formula; space group; theory; result
Ca2LaTaO6; No. 7; r2SCAN meta-GGA; "C44 75.5 GPa; C55 64.8 GPa; C66 70.1 GPa; C15 0.1 GPa; C25 -16.2 GPa; C35 16.4 GPa"
AgGaGeO4; No. 82; r2SCAN meta-GGA; C16 1.4 GPa
half-Heusler ScPdBi; No. 216; r2SCAN meta-GGA; "C11 141 GPa; C12 74.6 GPa; C44 47.7 GPa"
MgMn2Ge4O12; C2; r²SCAN+U and HSE06; "C44 52.5 GPa; C55 56.8 GPa; C66 59.2 GPa; C15 15.2 GPa; C25 2.3 GPa; C35 -4.2 GPa"
NH4V(NH3)O(PO4); No. 4; r²SCAN+U+rVV10 and HSE06; "C11 66.8 GPa; C12 37.0 GPa; C13 37.7 GPa; C22 90.0 GPa; C23 30.4 GPa; C33 61.9 GPa"
La3FeO6; No. 36; r²SCAN+U and HSE06; "C44 44.4 GPa; C55 39.5 GPa; C66 36.1 GPa"
MgZnCo4S8; No. 216; r2SCAN meta-GGA; "C11 162 GPa; C12 86.3 GPa; C44 66.2 GPa"
Ag3SbSe2S2; C2; r²SCAN+rVV10 and r²SCAN; "C11 53.1 GPa; C12 31.6 GPa; C13 29.0 GPa; C22 44.9 GPa; C23 37.3 GPa; C33 67.7 GPa"
GaWMoO6; Pc; r²SCAN+U and HSE06; "C11 314 GPa; C12 210 GPa; C13 182 GPa; C22 312 GPa; C23 182 GPa; C33 404 GPa"
CuBSe2; No. 33; r2SCAN meta-GGA; "C44 50.8 GPa; C55 46.8 GPa; C66 54.4 GPa"
P2TeSe6; No. 146; r²SCAN+rVV10 and r²SCAN; "C11 55.8 GPa; C12 20.4 GPa; C13 5.8 GPa; C33 25.5 GPa; C44 7.8 GPa; C14 -0.5 GPa"
Sc2TiO5; No. 36; r2SCAN meta-GGA; "C44 87.7 GPa; C55 85.9 GPa; C66 35.8 GPa"